Calculated properties

Compound & Symmetry & Method & States at the Fermi level [per eV per atom] \\
\hline
Nb2V2W & Cmcm & r2SCAN meta-GGA & 0.99 \\
orthorhombic Y2RuAuGa4 intermetallic & Amm2 & r2SCAN meta-GGA & 0.55 \\
tetragonal LaPd4Au2 intermetallic & I4/mmm & r2SCAN meta-GGA & 0.37 \\
rhombohedral yttrium magnesium selenide YMgSe2 & R3m & r2SCAN meta-GGA & 0.085 \\